{"compound": "gas-phase abstraction pathway from SiH3N(CH3)2 + Br to SiH2N(CH3)2 + HBr", "method": "ωB97X-D3(BJ)", "r(Si–H) of the reacting bond in the first reactant [Å]": 1.49, "Mayer bond order of the reacting Si-H bond in the first reactant": 0.95, "net charge on the Si atom in reactant 1 by Hirshfeld partitioning [e]": 0.34}
{"compound": "homogeneous gas reaction in which Ru(CO)3 oxidatively adds SiHCl3 to afford RuH(SiCl3)(CO)3", "method": "ωB97X-D3(BJ)", "Si···H separation in the product after cleavage of this bond [Å]": 2.78, "BO_Mayer(Si–H) of the broken bond in the product": 0.00, "distance between the newly bonded Ru and Si atoms in the product [Å]": 2.26, "Mayer's bond order for the new ruthenium-silicon bond in the reaction product": 1.06, "distance between the newly bonded Ru and H atoms in the product [Å]": 1.63, "Mayer's bond order for the new ruthenium-hydrogen bond in the reaction product": 0.82}
{"compound": "second transition state in the aqueous cleavage of the Si-H bond of Si(OSiH3)2(SiH3)-H (a cluster model of silicon's native oxide) by water (helped by H3PO4)", "system": "3 further explicit waters, etchant at 1 mol/L, associative path; at this point: Si-H breaks and H transfer", "method": "B3LYP-D4/C-PCM", "Si–H distance to the leaving group [Å]": 1.760, "imaginary frequency magnitude [cm^-1]": 929}
{"compound": "the gas-phase ligand exchange SiH2I2 + SiCl(CH3)3 → SiHClI2 + SiH(CH3)3", "method": "ωB97X-D3(BJ)", "r(Si–H) of the reacting bond in the first reactant [Å]": 1.48, "Mayer bond order of the reacting Si-H bond in the first reactant": 0.94, "net charge on the Si atom in reactant 1 by Hirshfeld partitioning [e]": 0.24, "Si–Cl bond length (reacting bond, second reactant) [Å]": 2.08, "Mayer bond order of the reacting Si-Cl bond in the second reactant": 1.09, "Hirshfeld charge of the silicon atom in the second reactant [e]": 0.39}
{"compound": "the intermediate in the aqueous oxidation of the Si-H bond of Si(SiH3)3-H (a cluster model of silicon) by H2O2", "system": "2 further explicit waters, etchant at 1 mol/L, multistep oxidation; at this point: adduct", "method": "B3LYP-D4/C-PCM", "Si–H distance to the leaving group [Å]": 1.576, "Si–O bond distance (new bond) [Å]": 1.972, "angle between the newly formed bond and the leaving-group bond [deg]": 172}
{"compound": "second transition state in the aqueous oxidation of the Si-H bond of Si(OH)-H on an edge of a ten-atom cage cut from silicon and capped with H, as on a (100) face (a cluster model of silicon) by H2O2 with HCl", "system": "3 further explicit waters, etchant at 1 mol/L, its parts already together, multistep oxidation; at this point: H transfer", "method": "B3LYP-D4/C-PCM", "Si–H distance to the leaving group [Å]": 1.477, "imaginary frequency magnitude [cm^-1]": 459}
{"compound": "homogeneous gas reaction in which RuH2(PF3)3 oxidatively adds SiH2Cl2 to afford RuH3(SiHCl2)(PF3)3", "method": "ωB97X-D3(BJ)", "Si···H separation in the product after cleavage of this bond [Å]": 2.03, "BO_Mayer(Si–H) of the broken bond in the product": 0.23, "distance between the newly bonded Ru and Si atoms in the product [Å]": 2.36, "Mayer's bond order for the new ruthenium-silicon bond in the reaction product": 0.71, "distance between the newly bonded Ru and H atoms in the product [Å]": 1.64, "Mayer's bond order for the new ruthenium-hydrogen bond in the reaction product": 0.65}
{"compound": "second transition state in the aqueous oxidation of the Si-H bond of SiH(OH)2-H by peracetic acid", "system": "3 further explicit waters, etchant at 1 mol/L, multistep oxidation; at this point: 2 H transfers", "method": "B3LYP-D4/C-PCM", "Si–H distance to the leaving group [Å]": 1.485, "imaginary frequency magnitude [cm^-1]": 516}
{"compound": "transition state in the aqueous cleavage of the Si-H bond of SiH-H on an edge of a ten-atom cage cut from silicon and capped with H, as on a (100) face (a cluster model of silicon) by acid hydrolysis with H3O⁺", "system": "3 further explicit waters, etchant at 1 mol/L, direct path with no adduct; at this point: Si-O forms, Si-H breaks and 2 H transfers", "method": "B3LYP-D4/C-PCM", "Si–H distance to the leaving group [Å]": 1.736, "imaginary frequency magnitude [cm^-1]": 596, "internuclear distance of the nascent Si–O bond [Å]": 2.006, "angle of the bond being formed to the leaving-group bond [deg]": 178}
{"compound": "gas-phase ligand exchange SiH2I2 + SiH2I2 → SiHI3 + SiH3I", "method": "ωB97X-D3(BJ)", "d(Si–H) of the new bond in the second product [Å]": 1.48, "Mayer bond order of the new Si-H bond in the second product": 0.95, "Hirshfeld atomic charge of Si in the second reaction product [e]": 0.28}
{"compound": "gas-phase protolysis SiH3N(CH3)2 + (CH3)2NNH2 → SiH2(N(CH3)2)(NHN(CH3)2) + H2", "method": "ωB97X-D3(BJ)", "r(Si–H) of the reacting bond in the first reactant [Å]": 1.49, "Mayer bond order of the reacting Si-H bond in the first reactant": 0.95, "net charge on the Si atom in reactant 1 by Hirshfeld partitioning [e]": 0.34, "H–N bond length (reacting bond, second reactant) [Å]": 1.01, "Mayer bond order of the reacting H-N bond in the second reactant": 0.99}
{"compound": "reactant complex of the gas-phase oxidative addition Ru(Me-amd)2(CO) + SiH2Cl2 → RuH(Me-amd)2(SiHCl2)(CO)", "system": "singlet; Me-amd: N,N'-dimethylacetamidinate", "method": "ωB97X-D3(BJ)", "Si–H separation for the bond that undergoes scission in the reaction [Å]": 1.47, "Mayer bond order (MBO) of the Si–H bond cleaved during the reaction": 0.94, "Ru–Si distance (bond formed in the reaction) [Å]": 3.21, "Mayer bond order of the new Ru–Si bond made by the reaction": 0.04, "Ru–H distance (bond formed in the reaction) [Å]": 3.45, "Mayer bond order of the new Ru–H bond made by the reaction": 0.00}
{"compound": "reactant complex of the gas-phase oxidative addition Rh(acac) + SiHCl3 → RhH(SiCl3)(acac)", "system": "triplet; acac: acetylacetonate", "method": "ωB97X-D3(BJ)", "Si–H separation for the bond that undergoes scission in the reaction [Å]": 1.46, "Mayer bond order (MBO) of the Si–H bond cleaved during the reaction": 0.95, "Rh–Si distance (bond formed in the reaction) [Å]": 2.31, "Mayer bond order of the new Rh–Si bond made by the reaction": 0.71, "Rh–H distance (bond formed in the reaction) [Å]": 3.28, "Mayer bond order of the new Rh–H bond made by the reaction": 0.00}